PW91 gives monoclinic Pt₃PdGe₂Si₂ (Pm, no. 6) (at 8 GPa) a density of electronic states g(E) within roughly 0.2 eV on either side of the Fermi level of 0.243 states/eV per atom.

GGA-PBEsol predicts that HfV (P-6m2) has a density of electronic states g(E) within roughly 0.2 eV on either side of the Fermi level of 1.422 states/eV per atom, a mean magnitude of the group velocity on the Fermi surface of 2.406 10⁵ m/s, a spin polarisation in the vicinity of the Fermi level of 45.43 % and a highest spin magnetic moment among all atomic sites of 0.916 μ_B.

optB86b-vdW predicts that Pd4GeSi (C2/m) has a density of electronic states g(E) within roughly 0.2 eV on either side of the Fermi level of 0.481 states/eV per atom.

r²SCAN gives tetragonal CeAgCuGe₂ (I4̄m2, no. 119) (remark: doubtful) a density of electronic states g(E) within roughly 0.2 eV on either side of the Fermi level of 1.026 states/eV per atom and a spin polarisation in the vicinity of the Fermi level of 75.07 %.

GGA-PBE predicts that monoclinic FeCoB₂ (P2₁/m, no. 11) (+3% uniaxial strain along [100]) has a density of electronic states g(E) within roughly 0.2 eV on either side of the Fermi level of 0.631 states/eV per atom, a spin polarisation in the vicinity of the Fermi level of -67.03 %, a highest spin magnetic moment among all atomic sites of 1.124 μ_B, a strain energy E_s of 6.368 meV per atom and a uniaxial stress σ (positive in tension) of 8.538 GPa.

PBE+D3(BJ) gives monoclinic Ag₃Cu₃AlSn (Pm, no. 6) (+3.6% biaxial strain in the (001) plane, other dimensions held) a density of electronic states g(E) within roughly 0.2 eV on either side of the Fermi level of 0.287 states/eV per atom.

r2SCAN+D3(BJ) gives hexagonal MoReS₂Se₂ (P6̄m2, no. 187) a density of electronic states g(E) within roughly 0.2 eV on either side of the Fermi level of 0.407 states/eV per atom.

LAK gives sudburyite (palladium antimonide) (P6₃/mmc, no. 194) (started as P63/mmc) a density of electronic states g(E) within roughly 0.2 eV on either side of the Fermi level of 0.460 states/eV per atom.

GGA-PBEsol predicts that a sheet of WNbTe4 has a density of electronic states g(E) within roughly 0.2 eV on either side of the Fermi level of 0.661 states/eV per atom.

GGA-PBEsol predicts that hexagonal Ta₂Nb₃C₅ (P6̄m2, no. 187) has a density of electronic states g(E) within roughly 0.2 eV on either side of the Fermi level of 0.795 states/eV per atom.

GGA-PBE predicts that cubic Al₂Ru (Fm3̄m, no. 225) has a density of electronic states g(E) within roughly 0.2 eV on either side of the Fermi level of 0.424 states/eV per atom and a mean magnitude of the group velocity on the Fermi surface of 7.448 10⁵ m/s.

r²SCAN predicts that cubic NaPb₂Se₆I (Fm3̄m, no. 225) has a density of electronic states g(E) within roughly 0.2 eV on either side of the Fermi level of 0.809 states/eV per atom.